First-principles data

crystal; space group; case; method; remark; result
Ca3Rh4Sn13; Pm-3n; -; TPSS; doubtful: it includes the strain energy of another functional's geometry; E_f -0.56 eV atom⁻¹
Sn3GeSi2N8; Pm; neutral N vacancy (site 3 of 8), 28-atom cell, from the pure elements; PBE; -; formation energy E_f 1.89 eV